Calculated properties

Compound; Space group; Functional; Result
Hf2Ni3Si8; Amm2; DFT (r2SCAN); "density 6.78 g/cm³; energy above competing phases 72 meV/atom; cohesive energy 5.38 eV/atom; states at Fermi level 0.18 per eV per atom"
ScNi2CuAu2; Cm, no. 8; DFT (r2SCAN); calculated band gap 0.00 eV
K3HgI5; Cmc21, no. 36; r2SCAN+rVV10; magnetic moment 0.00 μB/atom
CoH2F4(HF2); P-1, no. 2; r2SCAN+U; "largest atomic moment 3.12 μB; magnetisation 0.00 T; lead of parallel spins over the best other order -1.2 meV per magnetic atom"
shandite-type Ni3Tl2S2; -; DFT (r2SCAN); calculated band gap 0.00 eV
BiAsBr5Cl; P-1, no. 2; PBE+D3; calculated band gap 2.66 eV
RbSnICl2; Pnma; hybrid DFT (HSE06); calculated band gap 1.50 eV
TaNbCo4In2; R-3m, no. 166; DFT (r2SCAN); "largest atomic moment 1.24 μB; magnetisation 0.40 T; size of the spin polarisation at Fermi level 98 %; lead of parallel spins over the best other order 97 meV per magnetic atom"
LiBr; R-3, no. 148; DFT-PBE; magnetic moment 0.00 μB/atom
Ca2NCl; R-3m, no. 166; hybrid DFT (HSE06); calculated band gap 3.56 eV
La(CN2)F; Cmcm, no. 63; hybrid DFT (HSE06); "calculated least direct gap 3.98 eV; density 4.96 g/cm³; energy above competing phases -5 meV/atom"
Cd3BeS4; P63mc, no. 186; hybrid DFT (HSE06); calculated least direct gap 2.77 eV